First-principles data

We ran DFT-PBE on Au4Cu in R-3m (on the lattice of Au4Ag) and found that its average nearest-neighbor distance is 2.817 Å and its average Cu-site bond length (12 nearest neighbors) is 2.834 Å.
When La2MoSbSe2 in #115 (fixed La2MoSbTe2 cell) is calculated with DFT-PBE, the average nearest-neighbor distance is 3.023 Å and the average Se-site bond length (4 nearest neighbors) is 3.065 Å.
When CoPt3Ge2Si2 in #99 (fixed CoNi3Ge2Si2 cell) is calculated with DFT-PBEsol, the average nearest-neighbor distance is 2.327 Å and the average Pt-site bond length (10 nearest neighbors) is 2.530 Å.
We ran DFT-r2SCAN on Ge5Si in #164 (under biaxial strain of -3% in the (0001) plane, other dimensions fixed) and found that its average nearest-neighbor distance is 2.378 Å, its shortest Si–neighbor distance in the first coordination shell is 2.363 Å and its maximum first-shell bond length around silicon is 2.385 Å.
We ran DFT-PBE on a two-dimensional crystal of hafnium(IV) sulfide (uniaxial Δa/a0 = -1%, with a the shortest lattice vector) and found that its average nearest-neighbor distance is 2.550 Å, its separation of the outermost nuclei along the surface normal is 2.904 Å, its shortest Hf–neighbor distance in the first coordination shell is 2.550 Å, its maximum first-shell bond length around hafnium is 2.558 Å and its resulting in-plane strain in the transverse direction is 0.184 %.
We ran DFT-PBEsol on a two-dimensional crystal of ordered Hf0.5Zr0.5S0.75Se1.25 and found that its average nearest-neighbor distance is 2.595 Å, its separation of the outermost nuclei along the surface normal is 3.291 Å, its lattice constant a is 3.683 Å, its b-axis length is 12.74 Å and its average Zr-site bond length (6 nearest neighbors) is 2.654 Å.
We ran DFT-r2SCAN on a two-dimensional crystal of zirconium disulphide (ε_biax = +1.5% in plane) and found that its average nearest-neighbor distance is 2.582 Å, its separation of the outermost nuclei along the surface normal is 2.821 Å, its shortest Zr–neighbor distance in the first coordination shell is 2.582 Å and its maximum first-shell bond length around zirconium is 2.582 Å.
We ran DFT-PBEsol on Ga5AlAs6 in Pm (on the lattice of Ga5AlP6) and found that its average nearest-neighbor distance is 2.356 Å and its average As-site bond length (4 nearest neighbors) is 2.357 Å.
We ran PBE+D3(BJ) on tetragonal bismuth(III) oxybromide (under biaxial strain of +2.4% in the (001) plane, other dimensions fixed) and found that its average nearest-neighbor distance is 2.653 Å, its shortest Br–neighbor distance in the first coordination shell is 3.233 Å and its maximum first-shell bond length around bromine is 4.121 Å.
When a two-dimensional crystal of ordered W0.5Mo0.5S1.5Se0.5 (+1.6% in-plane uniaxial strain perpendicular to the shortest lattice vector, other dimensions fixed) is calculated with DFT-r2SCAN, the average nearest-neighbor distance is 2.430 Å, the separation of the outermost nuclei along the surface normal is 3.246 Å, the shortest Mo–neighbor distance in the first coordination shell is 2.408 Å and the maximum first-shell bond length around molybdenum is 2.550 Å.
We ran DFT-PBE on Ca2BiNbO6 in #87 (fixed Ca2BiVO6 cell) and found that its average nearest-neighbor distance is 2.082 Å and its average Nb-site bond length (6 nearest neighbors) is 1.965 Å.
We ran PBE+D3(BJ) on WSTe in #187 ([1-100] axis strained by +3%, remaining dimensions unchanged) and found that its average nearest-neighbor distance is 2.573 Å, its shortest Te–neighbor distance in the first coordination shell is 2.700 Å and its maximum first-shell bond length around tellurium is 2.714 Å.
We ran DFT-PBE on W3Cu in P2/m (on the lattice of W3Ag) and found that its average nearest-neighbor distance is 2.688 Å and its average Cu-site bond length (14 nearest neighbors) is 2.959 Å.
When ZrCrCSi in R3m (on the lattice of TiCrCSi) is calculated with DFT-PBEsol, the average nearest-neighbor distance is 2.116 Å and the average Zr-site bond length (3 nearest neighbors) is 2.200 Å.
When thenardite (Na2SO4) in Fddd (+4.5% biaxial strain in the (001) plane, other dimensions held) is calculated with DFT-PBEsol, the average nearest-neighbor distance is 1.744 Å, the shortest O–neighbor distance in the first coordination shell is 1.499 Å and the maximum first-shell bond length around oxygen is 1.499 Å.
When In6SbAs5 in P3m1 (-3% uniaxial strain along [0001], other dimensions held) is calculated with DFT-r2SCAN, the average nearest-neighbor distance is 2.620 Å, the shortest As–neighbor distance in the first coordination shell is 2.592 Å and the maximum first-shell bond length around arsenic is 2.646 Å.